First-principles data

When LiV$_{3}$O$_{6}$ (R3) is calculated with r2SCAN, the magnetic moment per atom is 0.40 μB/atom. We ran LAK on KZnP (P6$_{3}$/mmc) and found that its volumetric mass density is 3.05 g/cm^3 and its signed distance to the hull of all other phases (positive above) is -121 meV atom⁻¹. We ran PBE on Zr$_{3}$Ta$_{2}$Os$_{2}$Ir$_{3}$ (Immm) and found that its average volume per atom is 17.7 Å³ per atom. We ran r²SCAN linear response, mean field on PbBiCuFe2S6 (Cm) and found that its mean-field Néel temperature T_N from linear-response theory is 1214 K. We ran r²SCAN+U on MnHfO$_{3}$ (Pnma) and found that its maximum atomic magnetic moment μ$_{max}$ is 4.19 μ_B, its saturation magnetisation μ_0M_s is 0.00 T and its energy of the lowest non-ferromagnetic order relative to the ferromagnetic state is -13 meV per magnetic atom. We ran r2SCAN on Mo$_{3}$Ru$_{4}$Pd (P-6m2) and found that its shear modulus G is 134 GPa and its E is 347 GPa. When BaInS2Cl (Pmc2_1, no. 26) is calculated with PBEsol, harmonic, the lowest zone-centre optic phonon wavenumber calculated with PBEsol (negative when imaginary) is 52 cm⁻¹, the highest Γ-point phonon frequency without LO-TO splitting (PBEsol) is 330 cm⁻¹, the min ω$_{ph}$(q) over cell-doubling q (PBEsol, < 0 if imaginary) is 31 cm⁻¹, the largest imaginary phonon frequency from PBEsol (shown as negative, 0 if none) is 0 cm⁻¹, the maximum phonon frequency (PBEsol) is 351 cm⁻¹ and the average phonon frequency (PBEsol) is 158 cm⁻¹. We ran r2SCAN on NaRu$_{2}$As$_{2}$ (I4/mmm) (spin polarisation off) and found that its formation energy from the elements is -0.42 eV atom⁻¹.